Relaxed structures from a DFT study of B on Si's site next to Hf on Si's site in Si3N4 (P63/m)

They can include metastable forms and reference structures, such as a clean host or a free molecule. Learned potentials proposed many of the starting structures, and made any amorphous part.

A periodic cell (BHfN96Si70, charge -1), relaxed in r2SCAN:
168
Lattice="0 -13.173 0 11.4081 -6.5865 0 -3.8027 6.5865 11.6245" pbc="T T T"
Si 7.375 -10.522 0.621
N 8.626 -15.34 0.714
Si 5.377 -14.721 0.705
Si 10.034 -14.321 0.709
N 5.121 -13.02 0.669
N 1.365 -11.203 0.733
N 8.976 -11.208 0.694
Si -0.205 -10.472 0.739
N 0.021 -8.762 0.723
N 4.821 -8.765 0.728
N 7.595 -8.802 0.733
Si 1.619 -8.095 0.736
Si 9.182 -8.107 0.747
N 1.413 -6.373 0.724
N 5.182 -4.625 0.733
Si 3.595 -3.935 0.728
N 1.01 -2.169 0.731
N 3.789 -2.221 0.725
Si 2.42 -1.162 0.731
Si 6.215 -7.737 0.805
N 9.014 -6.375 0.751
N 6.449 -11.061 1.915
Si 5.1 -12.06 2.112
N 10.382 -17.517 2.178
Si 7.81 -15.838 2.172
N 6.228 -15.121 2.168
N 2.386 -13.377 2.184
N 10.001 -13.374 2.162
Si 2.182 -11.65 2.192
Si 9.808 -11.646 2.171
N 3.761 -10.978 2.187
Si 4.068 -9.263 2.208
N 2.47 -8.534 2.192
N 10.027 -8.53 2.198
Si 1.372 -5.417 2.172
Si 9 -5.385 2.183
Si 6.008 -5.103 2.198
N -0.004 -4.376 2.157
N 2.782 -4.411 2.178
N 7.596 -4.38 2.173
Si 0.194 -2.661 2.185
N 6.14 -6.811 2.268
N 8.619 -15.332 3.628
Si 5.396 -14.676 3.63
Si 10.028 -14.31 3.626
N 5.205 -12.945 3.631
N 1.338 -11.214 3.643
N 9.018 -11.211 3.627
Si -0.224 -10.469 3.645
Hf 7.164 -10.318 3.627
N 5.009 -8.851 3.629
N 0.011 -8.758 3.634
N 7.579 -8.399 3.63
Si 1.608 -8.088 3.627
Si 9.2 -7.979 3.637
B 6.28 -7.616 3.629
N 1.392 -6.366 3.622
N 9.159 -6.265 3.641
N 5.184 -4.57 3.624
Si 3.598 -3.9 3.62
N 1.013 -2.171 3.637
N 3.8 -2.18 3.63
Si 2.413 -1.151 3.64
N 6.141 -6.812 4.988
Si 2.181 -11.651 5.093
N 3.759 -10.978 5.084
Si 4.068 -9.263 5.05
N 2.469 -8.535 5.061
N -1.408 -6.787 5.09
Si 1.372 -5.418 5.071
Si 9.001 -5.385 5.098
Si -1.6 -5.058 5.083
Si 6.01 -5.103 5.051
N -0.004 -4.376 5.101
N 2.782 -4.412 5.061
N 7.597 -4.381 5.085
Si 0.195 -2.66 5.088
Si 7.809 -2.665 5.085
N -1.381 -1.942 5.078
N 6.228 -1.947 5.091
N 2.386 -0.205 5.097
N -1.025 2.243 5.114
Si 5.1 -12.06 5.151
N 6.449 -11.06 5.341
N 8.625 -15.341 6.542
N 0.019 -8.763 6.545
N 4.821 -8.766 6.53
N 7.596 -8.8 6.528
Si 1.617 -8.097 6.516
Si 9.184 -8.105 6.529
Si -1.376 -7.734 6.539
Si 6.215 -7.737 6.451
N 1.409 -6.376 6.516
N 9.018 -6.373 6.533
N 5.185 -4.624 6.513
Si 3.597 -3.935 6.507
N 1.01 -2.168 6.543
N 3.79 -2.222 6.533
N 5.121 -13.018 6.595
N 1.362 -11.207 6.555
N 8.976 -11.204 6.559
Si -0.206 -10.473 6.558
Si 7.374 -10.52 6.634
Si 5.376 -1.547 6.554
Si 2.421 -1.161 6.552
N 6.207 -6.803 7.943
N 2.786 -4.429 7.95
Si 5.172 -12.034 8.024
N 3.801 -10.981 7.997
Si 4.019 -9.264 7.974
N 2.433 -8.559 7.976
N -1.408 -6.792 8
Si 1.377 -5.435 7.969
Si -1.59 -5.067 8.003
Si 6.024 -5.08 7.959
N 0.001 -4.389 7.997
N 7.612 -4.392 7.984
Si 0.206 -2.67 7.995
Si 7.817 -2.676 7.994
N -1.381 -1.969 7.988
N 6.228 -1.981 8.003
N 2.388 -0.214 8.012
Si -2.418 1.154 7.989
Si 2.211 1.511 8.002
N -1.02 2.183 8.002
N 6.585 -11.028 8.079
N -0.002 -8.789 9.447
N 4.822 -8.76 9.431
N 7.608 -8.788 9.446
Si 1.59 -8.115 9.426
Si -1.383 -7.744 9.45
Si 6.228 -7.744 9.408
N 1.392 -6.395 9.412
N 5.189 -4.624 9.41
Si 3.601 -3.928 9.385
N 3.801 -2.209 9.438
Si -2.21 -1.523 9.446
N -2.393 0.203 9.441
Si 7.401 -10.505 9.491
N -2.419 -4.615 9.464
N 1.015 -2.177 9.45
Si 5.39 -1.529 9.459
Si 2.421 -1.161 9.473
N 5.201 0.193 9.478
N 1.377 1.96 9.456
Si -0.207 2.667 9.454
N -2.789 4.413 9.45
N 2.785 -4.446 10.801
Si 5.184 -12.021 10.921
N 3.806 -10.978 10.898
N 6.583 -10.992 10.931
Si 4.017 -9.261 10.886
N 2.426 -8.567 10.88
N -1.417 -6.797 10.903
N 6.204 -6.795 10.868
Si 1.371 -5.449 10.865
Si -1.587 -5.071 10.913
Si 6.016 -5.071 10.873
N 0.002 -4.394 10.901
N 7.607 -4.39 10.885
Si 0.216 -2.676 10.908
Si 7.809 -2.673 10.905
N -1.368 -1.967 10.899
N 6.222 -1.974 10.914
N 2.4 -0.218 10.935
Si -2.424 1.154 10.893
Si 2.216 1.506 10.912
N -1.018 2.164 10.898
